SevenNet-0+D3(BJ) (machine-learned potential) run on AgAlSe2O8 in C2/m finished: bulk modulus B = 51 GPa
DFT-PBEsol run on orthorhombic Mn3B4 in #71 finished: d_max from B to its first coordination shell = 1.759 Å
DFT-PBEsol run on ZrTi2NiSi4 in Pm, -1.2% biaxial strain in the (001) plane finished: length of lattice vector a = 4.873 Å, lattice parameter b = 3.668 Å, c-axis length = 6.814 Å, mass density = 4.945 g/cm³, average nearest-neighbor distance = 2.400 Å, minimum first-shell distance around Si = 2.220 Å
DFT-PBEsol run on tetragonal Ni4InSn2Sb in #139 finished: min. optical phonon freq. at Γ (imag. as negative) = -127.5 cm-1
PET-OMAD-S (machine-learned potential) run on InAl7N2Sb6 in Pmm2 (remark: without LO-TO splitting) finished: maximum zone-center phonon frequency (no LO-TO splitting) = 614 cm-1
SevenNet-l3i5 (machine-learned potential) run on hexagonal Zr4GaSnC2 in #187 finished: elastic stiffness c44 = 61.32 GPa, ν (Hill average) = 0.301, isotropic aggregate VP = 5.514 km/s, transverse elastic wave velocity in the polycrystal = 2.940 km/s, θD from elastic constants = 375.2 K
DFT-r2SCAN run on tetragonal NaLiRaSnSe4 in #82, (001) plane strained biaxially by -0.8% finished: median optical transition energy E_med = 5.765 eV, total energy per atom referenced to zero strain = 0.745 meV per atom, average of the two in-plane principal stresses (tension taken as positive) = -0.514 GPa
DFT-HSE06 run on Ga2BPAs2 in Imm2, +3% biaxial strain in the (001) plane finished: calculated band gap = 0.97 eV
DFT-HSE06 run on rhombohedral CaBi2SiO6 in #146 finished: calculated band gap = 4.01 eV
DFT-PBEsol run on Sc5Fe4Pd in P4/mmm finished: mean density of states in a window of roughly ±0.2 eV centred on EF = 0.995 states/eV per atom, spin polarization near the Fermi level = -58.76 %, largest local spin magnetic moment μ_spin = 1.413 μ_B
DFT-PBEsol run on hexagonal MoAl3 in #194 finished: calculated band gap = 0.00 eV [observed: MoAl3 (phase not stated): band gap 0 eV (metallic, no gap)]
r²SCAN-L run on orthorhombic Mg2Zn3Se4Te in #44 (remark: doubtful: it includes the strain energy of another functional's geometry) finished: E_form = -0.95 eV atom⁻¹